PBEsol (partly with r2SCAN force constants) + T-matrix and Boltzmann transport run on 4H-carborundum, Pd(Si), 4H, Si(h) site, charge state -1, 3 unpaired electrons, free-carrier scattering neglected, defect concentration 1×10²⁰ cm⁻³ (remark: the same calculation in r2SCAN missed its lab check on dopants that give free carriers; the defect's scattering is probably a little low; leaves out scattering by the defect's spin or reorientation; from a small supercell, whose images affect the defect strongly) finished: mean phonon scattering rate at 2 THz due solely to defect-induced IFC changes = 0.13 ns⁻¹, mean phonon scattering rate at 3 THz due solely to defect-induced IFC changes = 0.72 ns⁻¹, mean phonon scattering rate at 4 THz due solely to defect-induced IFC changes = 2.9 ns⁻¹, mean phonon scattering rate at 6 THz due solely to defect-induced IFC changes = 70 ns⁻¹, mean phonon scattering rate at 8 THz due solely to defect-induced IFC changes = 120 ns⁻¹, mean phonon scattering rate at 12 THz due solely to defect-induced IFC changes = 91 ns⁻¹
HSE06 (partly with r2SCAN force constants) + T-matrix and Boltzmann transport run on zinc-blende InP (F-43m), Fe on In's site, neutral, 5 unpaired electrons, 1e20 defects/cm³ (remark: the same calculation in r2SCAN missed its lab check; leaves out scattering by the defect's spin or reorientation) finished: mean phonon scattering rate at 0.5 THz due solely to defect-induced IFC changes = 0.011 ns⁻¹, mean phonon scattering rate at 1 THz due solely to defect-induced IFC changes = 0.24 ns⁻¹, mean phonon scattering rate at 1.5 THz due solely to defect-induced IFC changes = 1.6 ns⁻¹, mean phonon scattering rate at 2 THz due solely to defect-induced IFC changes = 11 ns⁻¹, mean phonon scattering rate at 3 THz due solely to defect-induced IFC changes = 4.9 ns⁻¹
r2SCAN + T-matrix and Boltzmann transport run on beta-gallia, N(O), threefold-coordinated O site with two tetrahedral Ga neighbors, +1 charge state, N displaced off-site, free-carrier scattering neglected, defect concentration 1×10²⁰ cm⁻³ (remark: this method missed its lab check on dopants that give free carriers; the defect's scattering is probably a little low) finished: mean phonon scattering rate at 1.5 THz due solely to defect-induced IFC changes = 0.81 ns⁻¹, mean phonon scattering rate at 2 THz due solely to defect-induced IFC changes = 3.9 ns⁻¹, mean phonon scattering rate at 3 THz due solely to defect-induced IFC changes = 15 ns⁻¹, mean phonon scattering rate at 4 THz due solely to defect-induced IFC changes = 63 ns⁻¹, mean phonon scattering rate at 6 THz due solely to defect-induced IFC changes = 79 ns⁻¹
r2SCAN + T-matrix and Boltzmann transport run on cubic diamond (carbon), Bᵢ, charge 0, 1 unpaired e⁻, defect conc. 1E20/cm³ (remark: this method missed its lab check; leaves out scattering by the defect's spin or reorientation) finished: mean phonon scattering rate at 4 THz due solely to defect-induced IFC changes = 0.60 ns⁻¹, mean phonon scattering rate at 6 THz due solely to defect-induced IFC changes = 4.0 ns⁻¹, mean phonon scattering rate at 8 THz due solely to defect-induced IFC changes = 22 ns⁻¹, mean phonon scattering rate at 12 THz due solely to defect-induced IFC changes = 170 ns⁻¹, mean phonon scattering rate at 16 THz due solely to defect-induced IFC changes = 170 ns⁻¹, mean phonon scattering rate at 24 THz due solely to defect-induced IFC changes = 130 ns⁻¹